Relaxed structures from a DFT study of the reaction O-Fe(C5H5)* + NH3 → O-Fe(NH2)* + CpH (co-reactant's ligand exchange; following O-H* + FeCp2 → O-Fe(C5H5)* + CpH; the grafted Fe is bonded to one O and one OH of the surface) on α-cristobalite SiO2(101) with 4.9 single silanols per nm²

They can include metastable forms and reference structures, such as a clean host or a free molecule. Learned potentials proposed many of the starting structures, and made any amorphous part.

A slab (FeH17NO64Si32, net moment 4 μB), relaxed in r2SCAN+rVV10 with the first 40 atoms held:
115
Lattice="12.8567 0 0 -2.0524 12.6918 0 0 0 25" pbc="T T F"
H 7.08 2.814 6
H 3.353 5.987 6
H -0.375 9.16 6
H 8.755 12.333 6
H 1.73 0.184 6.474
H 10.859 3.357 6.474
H 7.132 6.53 6.474
H 3.405 9.703 6.474
O 5.86 1.102 7.332
O 2.133 4.275 7.332
O 11.262 7.448 7.332
O 7.535 10.621 7.332
Si 6.589 2.542 7.355
Si 2.862 5.715 7.355
Si -0.866 8.888 7.355
Si 8.264 12.061 7.355
Si 2.254 0.295 7.843
O 9.267 0.518 7.774
Si 11.383 3.467 7.843
O 5.539 3.691 7.774
Si 7.656 6.64 7.843
O 1.812 6.864 7.774
Si 3.929 9.813 7.843
O 10.941 10.037 7.774
O 0 2.816 7.898
O 9.129 5.989 7.898
O 5.402 9.162 7.898
O 1.675 12.335 7.898
Si 5.232 0.017 8.345
O 2.383 1.84 8.29
Si 1.505 3.19 8.345
O 11.512 5.013 8.29
Si 10.634 6.363 8.345
O 7.785 8.186 8.29
Si 6.907 9.536 8.345
O 4.058 11.358 8.29
O 7.806 2.577 8.414
O 4.078 5.75 8.414
O 0.351 8.923 8.414
O 9.481 12.096 8.414
Si 9.104 1.719 8.849
O 10.409 2.672 8.865
Si 5.379 4.893 8.855
O 6.682 5.847 8.864
Si 1.65 8.068 8.858
O 2.956 9.017 8.861
Si 10.777 11.235 8.852
O -0.78 12.196 8.863
O 5.272 0.647 9.831
O 1.507 3.801 9.84
O 10.659 7.005 9.823
O 6.939 10.182 9.819
O 8.898 1.146 10.344
O 10.559 10.65 10.34
O 5.193 4.337 10.363
O 1.457 7.52 10.364
Si 4.554 0.376 11.248
O 9.229 5.319 11.233
O 5.483 8.502 11.213
O 1.683 11.683 11.179
O 0.039 2.188 11.33
Si 0.852 3.59 11.294
Si 9.984 6.752 11.26
Si 6.258 9.924 11.251
O 3.591 1.635 11.581
O -0.134 4.821 11.629
O 8.945 7.942 11.592
O 5.232 11.126 11.576
Si 9.357 1.341 11.881
Si 5.671 4.547 11.898
Si 1.925 7.767 11.901
Si 11.053 10.832 11.873
O 10.819 0.695 12.124
O 7.145 3.947 12.14
O 3.393 7.133 12.137
O -0.339 10.221 12.085
O 9.504 2.901 12.274
O 5.758 6.108 12.298
O 2.04 9.32 12.294
O -1.714 12.404 12.255
O 5.687 0.333 12.424
Si 12.363 1.081 12.379
O 2.023 3.581 12.413
Si 8.697 4.296 12.38
O 11.137 6.79 12.394
Si 4.939 7.498 12.372
O 7.412 9.944 12.384
Si 1.184 10.704 12.41
Si 3.371 2.745 12.735
Si 8.723 9.067 12.74
O 8.289 0.576 12.82
O 4.63 3.74 12.843
Si -0.381 5.962 12.757
O 0.88 6.961 12.846
O 9.998 10.055 12.829
Si 5.014 12.216 12.755
O 8.935 4.988 13.837
O 5.157 8.231 13.815
O 1.376 11.46 13.784
O -0.228 1.746 13.858
O 3.149 1.988 14.176
H 9.845 4.964 14.165
O -0.739 5.263 14.186
H 6.059 8.214 14.163
O 8.364 8.345 14.155
H 4.786 10.494 14.165
O 4.813 11.46 14.179
H 8.72 7.463 14.309
H 2.223 1.79 14.365
H -0.192 4.525 14.47
Fe 4.521 0.065 14.575
H 12.255 1.272 14.606
N 5.603 1.123 15.636
H 5.382 2.066 15.918
H 6.438 0.814 16.11

A slab (FeH17NO64Si32, net moment 4 μB), relaxed in r2SCAN+rVV10 with the first 40 atoms held:
115
Lattice="12.8567 0 0 -2.0524 12.6918 0 0 0 25" pbc="T T F"
H 7.08 2.814 6
H 3.353 5.987 6
H -0.375 9.16 6
H 8.755 12.333 6
H 1.73 0.184 6.474
H 10.859 3.357 6.474
H 7.132 6.53 6.474
H 3.405 9.703 6.474
O 5.86 1.102 7.332
O 2.133 4.275 7.332
O 11.262 7.448 7.332
O 7.535 10.621 7.332
Si 6.589 2.542 7.355
Si 2.862 5.715 7.355
Si -0.866 8.888 7.355
Si 8.264 12.061 7.355
Si 2.254 0.295 7.843
O 9.267 0.518 7.774
Si 11.383 3.467 7.843
O 5.539 3.691 7.774
Si 7.656 6.64 7.843
O 1.812 6.864 7.774
Si 3.929 9.813 7.843
O 10.941 10.037 7.774
O 0 2.816 7.898
O 9.129 5.989 7.898
O 5.402 9.162 7.898
O 1.675 12.335 7.898
Si 5.232 0.017 8.345
O 2.383 1.84 8.29
Si 1.505 3.19 8.345
O 11.512 5.013 8.29
Si 10.634 6.363 8.345
O 7.785 8.186 8.29
Si 6.907 9.536 8.345
O 4.058 11.358 8.29
O 7.806 2.577 8.414
O 4.078 5.75 8.414
O 0.351 8.923 8.414
O 9.481 12.096 8.414
Si 9.104 1.719 8.849
O 10.409 2.672 8.865
Si 5.379 4.894 8.855
O 6.682 5.847 8.864
Si 1.65 8.068 8.857
O 2.956 9.017 8.861
Si 10.777 11.235 8.852
O -0.78 12.196 8.863
O 5.272 0.648 9.831
O 1.507 3.8 9.841
O 10.658 7.005 9.823
O 6.939 10.183 9.818
O 8.899 1.146 10.344
O 10.559 10.648 10.34
O 5.193 4.337 10.363
O 1.458 7.52 10.365
Si 4.554 0.377 11.247
O 9.229 5.319 11.234
O 5.484 8.502 11.213
O 1.684 11.683 11.179
O 0.037 2.19 11.332
Si 0.852 3.591 11.295
Si 9.984 6.752 11.26
Si 6.259 9.924 11.251
O 3.591 1.635 11.58
O -0.132 4.823 11.629
O 8.945 7.942 11.593
O 5.232 11.126 11.575
Si 9.358 1.341 11.882
Si 5.671 4.547 11.898
Si 1.926 7.767 11.901
Si 11.054 10.831 11.872
O 10.82 0.695 12.125
O 7.145 3.947 12.14
O 3.393 7.134 12.138
O -0.338 10.22 12.083
O 9.504 2.9 12.274
O 5.758 6.108 12.299
O 2.041 9.321 12.294
O -1.713 12.404 12.252
O 5.688 0.336 12.423
Si 12.364 1.081 12.379
O 2.023 3.582 12.413
Si 8.697 4.295 12.38
O 11.137 6.79 12.394
Si 4.94 7.498 12.373
O 7.412 9.945 12.383
Si 1.184 10.704 12.409
Si 3.371 2.746 12.735
Si 8.723 9.068 12.74
O 8.29 0.574 12.821
O 4.631 3.74 12.843
Si -0.38 5.964 12.757
O 0.881 6.962 12.846
O 9.999 10.056 12.829
Si 5.013 12.216 12.753
O 8.934 4.987 13.838
O 5.158 8.232 13.815
O 1.375 11.46 13.784
O -0.224 1.742 13.86
O 3.15 1.989 14.177
H 9.843 4.961 14.168
O -0.737 5.264 14.187
H 6.061 8.215 14.162
O 8.363 8.347 14.156
H 4.786 10.494 14.165
O 4.808 11.461 14.178
H 8.721 7.466 14.312
H 2.224 1.788 14.365
H -0.186 4.532 14.475
Fe 4.525 0.06 14.577
H 12.268 1.26 14.607
N 5.598 1.12 15.644
H 5.376 2.064 15.925
H 6.437 0.815 16.116

A slab (FeH17NO64Si32, net moment 4 μB), relaxed in r2SCAN+rVV10 with the first 40 atoms held:
115
Lattice="12.8567 0 0 -2.0524 12.6918 0 0 0 25" pbc="T T F"
H 7.08 2.814 6
H 3.353 5.987 6
H -0.375 9.16 6
H 8.755 12.333 6
H 1.73 0.184 6.474
H 10.859 3.357 6.474
H 7.132 6.53 6.474
H 3.405 9.703 6.474
O 5.86 1.102 7.332
O 2.133 4.275 7.332
O 11.262 7.448 7.332
O 7.535 10.621 7.332
Si 6.589 2.542 7.355
Si 2.862 5.715 7.355
Si -0.866 8.888 7.355
Si 8.264 12.061 7.355
Si 2.254 0.295 7.843
O 9.267 0.518 7.774
Si 11.383 3.467 7.843
O 5.539 3.691 7.774
Si 7.656 6.64 7.843
O 1.812 6.864 7.774
Si 3.929 9.813 7.843
O 10.941 10.037 7.774
O 0 2.816 7.898
O 9.129 5.989 7.898
O 5.402 9.162 7.898
O 1.675 12.335 7.898
Si 5.232 0.017 8.345
O 2.383 1.84 8.29
Si 1.505 3.19 8.345
O 11.512 5.013 8.29
Si 10.634 6.363 8.345
O 7.785 8.186 8.29
Si 6.907 9.536 8.345
O 4.058 11.358 8.29
O 7.806 2.577 8.414
O 4.078 5.75 8.414
O 0.351 8.923 8.414
O 9.481 12.096 8.414
Si 9.11 1.721 8.849
O 10.407 2.679 8.864
Si 5.378 4.894 8.855
O 6.68 5.849 8.862
Si 1.649 8.062 8.851
O 2.951 9.021 8.862
Si 10.779 11.236 8.854
O -0.776 12.193 8.862
O 1.508 3.846 9.812
O 10.649 7.01 9.822
O 6.943 10.183 9.819
O 5.229 0.636 9.851
O 1.459 7.449 10.331
O 10.569 10.655 10.345
O 8.943 1.143 10.351
O 5.199 4.337 10.362
O 0.059 2.189 11.247
O 9.166 5.375 11.241
O 5.438 8.531 11.204
Si 6.25 9.928 11.242
Si 4.51 0.433 11.286
Si 0.831 3.615 11.252
Si 9.966 6.784 11.259
O 1.65 11.732 11.273
O -0.201 4.818 11.57
O 8.953 8 11.582
O 5.232 11.151 11.552
O 3.581 1.688 11.667
Si 9.409 1.386 11.883
Si 5.652 4.57 11.902
Si 1.914 7.705 11.865
Si 11.051 10.866 11.88
O 3.389 7.101 12.14
O -0.357 10.217 12.121
O 10.867 0.784 12.195
O 9.494 2.951 12.246
O 7.119 3.952 12.175
O 2.031 9.276 12.17
O -1.678 12.438 12.227
O 5.783 6.141 12.264
Si 12.434 1.137 12.393
O 1.996 3.676 12.36
Si 8.669 4.332 12.384
O 11.116 6.799 12.396
Si 4.927 7.505 12.361
O 7.38 9.958 12.396
Si 1.183 10.639 12.41
O 5.684 0.372 12.454
Si -0.412 5.934 12.729
Si 8.717 9.108 12.742
Si 5.036 12.268 12.686
O 8.313 0.605 12.803
Si 3.304 2.831 12.811
O 0.86 6.926 12.818
O 9.971 10.119 12.833
O 4.596 3.816 12.857
O 8.925 5 13.849
O 5.159 8.242 13.804
O -0.143 1.798 13.852
O 1.471 11.215 13.859
O -0.763 5.206 14.144
O 4.729 11.55 14.143
H 0.779 1.79 14.156
O 2.929 2.214 14.239
H 9.841 4.971 14.161
H 6.058 8.177 14.154
O 8.362 8.375 14.153
H 4.907 10.603 14.239
H -0.317 4.376 14.345
H 8.762 7.516 14.326
Fe 2.709 12.362 14.576
H 3.683 1.886 14.885
H 5.663 1.822 15.64
N 4.852 1.215 15.692
H 4.613 1.134 16.673

A slab (FeH17NO64Si32, net moment 4 μB), relaxed in r2SCAN+rVV10 with the first 40 atoms held:
115
Lattice="12.8567 0 0 -2.0524 12.6918 0 0 0 25" pbc="T T F"
H 7.08 2.814 6
H 3.353 5.987 6
H -0.375 9.16 6
H 8.755 12.333 6
H 1.73 0.184 6.474
H 10.859 3.357 6.474
H 7.132 6.53 6.474
H 3.405 9.703 6.474
O 5.86 1.102 7.332
O 2.133 4.275 7.332
O 11.262 7.448 7.332
O 7.535 10.621 7.332
Si 6.589 2.542 7.355
Si 2.862 5.715 7.355
Si -0.866 8.888 7.355
Si 8.264 12.061 7.355
Si 2.254 0.294 7.843
O 9.266 0.518 7.774
Si 11.383 3.467 7.843
O 5.539 3.691 7.774
Si 7.656 6.64 7.843
O 1.812 6.864 7.774
Si 3.929 9.813 7.843
O 10.942 10.037 7.774
O 0 2.816 7.898
O 9.129 5.989 7.898
O 5.402 9.162 7.898
O 1.675 12.335 7.898
Si 5.232 0.017 8.345
O 2.383 1.84 8.29
Si 1.505 3.19 8.345
O 11.512 5.013 8.29
Si 10.634 6.363 8.345
O 7.785 8.186 8.29
Si 6.907 9.536 8.345
O 4.058 11.358 8.29
O 7.806 2.577 8.414
O 4.078 5.75 8.414
O 0.351 8.923 8.414
O 9.48 12.096 8.414
Si 9.102 1.718 8.846
Si 5.38 4.894 8.848
O 10.408 2.671 8.865
O 6.681 5.849 8.865
Si 1.648 8.065 8.863
O 2.956 9.014 8.864
Si 10.774 11.245 8.855
O -0.768 12.184 8.866
O 5.281 0.631 9.835
O 1.571 3.791 9.84
O 10.678 6.998 9.826
O 6.921 10.163 9.832
O 8.867 1.131 10.327
O 5.204 4.309 10.347
O 1.446 7.515 10.371
O 10.504 10.761 10.374
O 0.148 2.033 11.188
O 9.259 5.28 11.207
O 1.869 11.548 11.22
Si 4.655 0.294 11.28
Si 0.903 3.462 11.267
Si 10.039 6.699 11.272
O 5.531 8.456 11.264
Si 6.293 9.887 11.289
O 3.585 1.471 11.624
O -0.127 4.652 11.612
O 9.02 7.891 11.646
O 5.266 11.071 11.672
Si 9.424 1.298 11.835
O 10.888 0.63 11.945
Si 5.717 4.494 11.869
Si 1.921 7.656 11.918
O -0.328 10.214 11.918
Si 11.059 10.858 11.889
O 7.191 3.888 12.101
O 3.414 7.066 12.093
O 9.578 2.86 12.229
Si 8.747 4.238 12.344
O 5.782 6.043 12.301
O 5.805 0.362 12.413
Si 12.378 1.095 12.367
O 2.061 3.438 12.412
O 11.206 6.67 12.39
Si 4.953 7.431 12.386
O 1.981 9.192 12.411
O 7.481 9.899 12.386
Si 1.184 10.603 12.368
O -1.658 12.393 12.463
Si 3.428 2.65 12.708
O 8.401 0.547 12.828
O 4.687 3.648 12.803
Si -0.35 5.777 12.757
O 0.922 6.77 12.84
Si 8.786 9.032 12.772
Si 5.094 12.223 12.804
O 10.062 10.025 12.855
O 12.447 1.928 13.739
O 8.964 4.917 13.811
O 1.209 11.388 13.756
O 5.099 8.101 13.859
O 3.289 1.916 14.199
H -0.508 4.055 14.151
H 9.868 4.876 14.153
O -0.688 5.009 14.153
H 5.996 8.228 14.193
O 8.448 8.331 14.201
H 8.747 7.423 14.323
O 4.982 11.598 14.291
H 4.462 10.797 14.395
Fe 0.157 12.689 14.491
H 0.042 1.454 14.568
H 4.078 1.999 14.744
N 0.854 0.711 15.636
H 0.241 0.07 16.128
H 1.148 1.409 16.31

A slab (FeH17NO64Si32, net moment 4 μB), relaxed in r2SCAN+rVV10 with the first 40 atoms held:
115
Lattice="12.8567 0 0 -2.0524 12.6918 0 0 0 25" pbc="T T F"
H 7.08 2.814 6
H 3.353 5.987 6
H -0.375 9.16 6
H 8.755 12.333 6
H 1.73 0.184 6.474
H 10.859 3.357 6.474
H 7.132 6.53 6.474
H 3.405 9.703 6.474
O 5.86 1.102 7.332
O 2.133 4.275 7.332
O 11.262 7.448 7.332
O 7.535 10.621 7.332
Si 6.589 2.542 7.355
Si 2.862 5.715 7.355
Si -0.866 8.888 7.355
Si 8.264 12.061 7.355
Si 2.254 0.294 7.843
O 9.266 0.518 7.774
Si 11.383 3.467 7.843
O 5.539 3.691 7.774
Si 7.656 6.64 7.843
O 1.812 6.864 7.774
Si 3.929 9.813 7.843
O 10.942 10.037 7.774
O 0 2.816 7.898
O 9.129 5.989 7.898
O 5.402 9.162 7.898
O 1.675 12.335 7.898
Si 5.232 0.017 8.345
O 2.383 1.84 8.29
Si 1.505 3.19 8.345
O 11.512 5.013 8.29
Si 10.634 6.363 8.345
O 7.785 8.186 8.29
Si 6.907 9.536 8.345
O 4.058 11.358 8.29
O 7.806 2.577 8.414
O 4.078 5.75 8.414
O 0.351 8.923 8.414
O 9.48 12.096 8.414
Si 9.108 1.72 8.853
O 10.407 2.677 8.865
Si 5.378 4.894 8.857
O 6.68 5.849 8.862
Si 1.65 8.063 8.852
O 2.952 9.021 8.863
Si 10.779 11.236 8.854
O -0.775 12.193 8.864
O 5.207 0.655 9.83
O 1.524 3.848 9.812
O 10.656 7.009 9.821
O 6.936 10.189 9.819
O 1.462 7.456 10.335
O 10.574 10.656 10.346
O 8.941 1.146 10.361
O 5.202 4.341 10.366
O 0.103 2.178 11.246
O 9.197 5.357 11.241
O 5.461 8.528 11.212
Si 4.549 0.461 11.292
Si 0.861 3.611 11.258
Si 9.985 6.773 11.262
Si 6.265 9.93 11.253
O 1.724 11.74 11.347
O -0.181 4.806 11.579
O 8.966 7.982 11.592
O 5.244 11.141 11.597
O 3.582 1.691 11.667
Si 9.435 1.373 11.89
Si 5.668 4.565 11.904
Si 1.931 7.699 11.867
Si 11.077 10.859 11.876
O 3.407 7.09 12.127
O -0.323 10.219 12.093
O 10.903 0.782 12.168
O 7.138 3.949 12.163
O 2.06 9.266 12.189
O -1.65 12.427 12.236
O 9.509 2.937 12.265
O 5.8 6.136 12.273
O 5.789 0.499 12.358
Si 12.466 1.13 12.387
O 2.02 3.678 12.374
Si 8.687 4.321 12.385
O 11.14 6.793 12.395
Si 4.942 7.498 12.362
O 7.411 9.956 12.392
Si 1.21 10.628 12.437
Si -0.392 5.926 12.733
Si 8.743 9.1 12.744
Si 5.042 12.311 12.677
O 8.383 0.564 12.837
Si 3.328 2.825 12.817
O 0.882 6.917 12.822
O 10.006 10.1 12.832
O 4.618 3.809 12.867
O -0.125 1.792 13.849
O 8.935 4.998 13.848
O 5.162 8.237 13.807
O 1.444 11.148 13.921
O 4.644 11.587 14.134
H 0.797 1.79 14.154
O 2.945 2.196 14.24
H 9.85 4.969 14.163
O -0.744 5.202 14.151
H 6.06 8.17 14.161
O 8.386 8.377 14.16
H 4.899 10.655 14.223
H -0.309 4.365 14.343
H 8.772 7.51 14.326
H 3.635 1.789 14.883
Fe 2.687 12.101 14.855
N 4.669 1.003 15.88
H 5.508 1.562 15.993
H 4.221 0.964 16.789
